First-principles data

Ba2NpCmO6 (C2/m, No. 12) was studied in r2SCAN+U, where its Cm 6d orbital occupancy per atom equals 1.2, its center of gravity of occupied Cm 6d states relative to the valence band edge E_v equals -3.61 eV, its Cm 5f orbital occupancy per atom equals 7.1, its center of gravity of occupied Cm 5f states relative to the valence band edge E_v equals -1.42 eV, its O 2p orbital occupancy per atom equals 4.8 and its barycentre of the filled part of the O 2p band referenced to the valence band edge E_v equals -3.09 eV.
Within r²SCAN, Ca2Ag6Sn (C2/m, No. 12) is found to have an E_form of -0.2 eV/atom.
Li4GeRuO6 (C2, No. 5) was studied in r²SCAN, where its valence-band effective DOS at 300 K equals 1.7e+20 cm^-3, its energy separation to the next valence band of the same spin equals 2.32 eV and its energy spacing ΔE between the α- and β-spin valence-band tops equals 0.67 eV.
Within r²SCAN, PrPdPb (P-62m, No. 189) is found to have an ε_1 at 633 nm of -0.78 and an absorptive part ε_2 of the complex permittivity for 633 nm light of 20.